Calculated properties

rev-vdW-DF2 gives the reaction Ru(CH3)Cp(CO)2* → Ru(CH3)(CO)2* + (Cp)* on Ru(0001) precovered with 10.1 H per nm² (1.59 nm² surface supercell) (remark: this method missed its lab check on clean surfaces' barriers; the search may have missed a lower arrangement of the layer; DFT didn't follow the whole path; the clean surface's value is doubtful; it binds differently on the clean surface) a transition-state energy relative to that on the clean surface, both referenced to the gas phase of 0.35 eV.